DFT results

MACE-MPA-0 (machine-learned potential) predicts that ZnCdGa4O8 (space group C2/m) has a cell volume per atom of 11.3 Å³ per atom.